Task: estimate the MACE-MPA-0 (machine-learned potential) result for LaCuO3 (R-3c) (+2.4% uniaxial strain along [11-20]).
Answer: strain energy Es 3.912 meV per atom and uniaxial stress (+ tensile, − compressive) 3.951 GPa

Q: What does rev-vdW-DF2 give for rock-salt TaC (+1.6% biaxial strain in the (110) plane) (remark: doubtful)?
A: The strain energy Es is 11.12 meV per atom.

Task: estimate the AM05 result for baddeleyite-type NbNO (P21/c) (+1% biaxial strain in the (010) plane).
Answer: strain energy Es 2.698 meV per atom and direction-averaged in-plane stress σip (positive for tension) 4.478 GPa

Task: estimate the LAK result for LiSnAs (R-3m) (-3% biaxial strain in the (10-10) plane, other dimensions held).
Answer: strain energy Es 9.649 meV per atom and direction-averaged in-plane stress σip (positive for tension) -2.296 GPa

Q: What does r²SCAN give for gamma-Si3N4 (Fd-3m) (+3% biaxial strain in the (111) plane, other dimensions held)?
A: The strain energy Es is 37.98 meV per atom and the direction-averaged in-plane stress σip (positive for tension) is 22.97 GPa.

Task: estimate the optB88-vdW result for HfSeTe (P3m1) (+1% biaxial strain in the (0001) plane).
Answer: strain energy Es 1.526 meV per atom and direction-averaged in-plane stress σip (positive for tension) 1.016 GPa

Q: What does Hartree-Fock give for IrAgK2Cl6 (P-3m1) (-0.5% uniaxial strain along [1-100])?
A: The strain energy Es is 0.029 meV per atom and the uniaxial stress (+ tensile, − compressive) is -0.058 GPa.

Task: estimate the r²SCAN+D3(BJ) result for Ge2SSe3 (Cm) (-2.4% biaxial strain in the (001) plane).
Answer: strain energy Es 7.040 meV per atom and direction-averaged in-plane stress σip (positive for tension) -1.714 GPa